Calculated properties

CoGa5 (I4/mcm, tetragonal), Cd dopant on a Ga site (Cd_{Ga}) (2-fold site), 1 out of 20 | r²SCAN+rVV10+SOC (remark: doubtful: it includes the strain energy of another functional's geometry) | ΔE_sub 1.05 eV
CuSnSb2 (I-42d, tetragonal), (110) slab, film thickness 6.5 Å | DFT (r2SCAN) | mean nearest-neighbor separation 2.590 angstrom | vertical distance between the film's topmost and bottommost nuclei 5.182 angstrom | minimum distance between any two atoms 2.485 angstrom